crystal  symmetry  system  functional  remark  result
AuCrF₃  P4mm  -  r2SCAN+U  -  net magnetization 0.00 μ_B/atom
Fe₃Ni₃Sb₄  P-3m1  -  r2SCAN+rVV10  -  atomic volume 16.7 A^3/atom
MgCdSb₂  P4₂/mmc  start: HSE06  G0W0@HSE06 with spin-orbit coupling  -  G0W0 class margin 0.48 eV; E_inv (G0W0, negative for inverted bands) -0.77 eV; lasting inversion energy from one-shot GW -0.48 eV
BeAl2O4  Fd-3m  (100) surface  r2SCAN  may be polar  surface energy per unit area 2.70 J m-2
YBiO  P4/nmm  -  r2SCAN+rVV10  -  calculated band gap 0.00 eV
Hf₄FeSi  P4/mcc  -  r2SCAN  -  atomic volume 18.4 A^3/atom
Ca₂Fe₂O₇  Fd-3m  -  r2SCAN  -  modulus of elasticity in shear 99 GPa; Young's modulus of elasticity 247 GPa
CrRuTe3  Pmn21  -  r2SCAN+rVV10  the magnetic order is undecided  net magnetization 0.80 μ_B/atom
CuMnOSe  P2/c  -  r2SCAN+rVV10  -  E_form -1.00 eV atom⁻¹
HfMo₂O₅  C2/m  -  r2SCAN  -  E_form -2.43 eV atom⁻¹
SrRu2S5  C2/m  -  r2SCAN  the magnetic order is undecided  largest site-resolved magnetic moment 0.49 μB; saturation magnetisation μ_0M_s 0.08 T; absolute value of the spin polarization at E_F 37 %; energetic preference for ferromagnetism over the lowest-lying alternative ordering 4 meV per magnetic atom
Mn(NH2)2  P42/nmc  -  r2SCAN+rVV10  -  modulus of elasticity in shear 14 GPa; Young's modulus of elasticity 37 GPa
CdAlSbSe  Pca2₁  -  HSE06  -  calculated smallest direct band-gap energy E_g,dir 1.78 eV
SrCrCoPdP3  Pc  -  r2SCAN  -  E_hull (compound itself excluded from the hull) 76 meV per atom; density of states at the Fermi energy 0.45 per eV per atom
Fe₃In₂GaO₉ (21-30) surface  P6₃/mcm  -  r2SCAN+U  -  surface energy per unit area 1.34 J m-2
Fe₃Sb₂O₇Br  R3m  -  r2SCAN+U+rVV10  -  magnetization allowing for noncollinear spins 0.00 T; m_net per magnetic atom (spins free to rotate) 0.00 μB
Mg3Co4Ge3  P4/nmm  -  r2SCAN  the magnetic order is undecided  net magnetization 0.25 μ_B/atom
MgZrSe3  P21/m  -  r2SCAN+rVV10  -  atomic volume 23.9 A^3/atom
ZrTiCr₂Ge₂  Pmc2₁  -  r2SCAN  -  net magnetization 0.05 μ_B/atom
ScMo2N3  C2/m  -  r2SCAN  -  atomic volume 10.9 A^3/atom
Ca2Sc2O5  C2/m  -  r2SCAN  -  atomic volume 13.4 A^3/atom
Fe5Pt3  Cmmm  -  PBEsol  -  calculated band gap 0.00 eV
CuInO(AsO₄)  C2/c  -  r2SCAN+rVV10  -  density ρ 5.51 g/cm3; E_hull (compound itself excluded from the hull) 72 meV per atom; cohesive energy per atom 4.39 eV atom⁻¹
Zr(HPO₄)F₂  P-1  -  r2SCAN+rVV10  -  incompressibility 37 GPa
CrGa4Ge  I4/m  -  r2SCAN  -  atomic volume 17.8 A^3/atom
Sr₃LaWN₅  Cmcm  -  r2SCAN  -  atomic volume 19.6 A^3/atom
SrAu₅Al₂As  Pmma  -  r2SCAN  -  net magnetization 0.00 μ_B/atom
Ca₃NbO₅  P2₁/c  spin-unpolarized  r2SCAN  -  E_form -3.10 eV atom⁻¹
Cr2O(PO4)  C2/c  -  r2SCAN+U  -  atomic volume 11.2 A^3/atom
InAlSn₃N₄  P1  -  r2SCAN  -  net magnetization 0.00 μ_B/atom
La2Pd2S5  C2/m  -  r2SCAN+rVV10  -  E_form -1.55 eV atom⁻¹
PtAl₄Ge₅  Cmmm  -  r2SCAN  -  calculated band gap 0.00 eV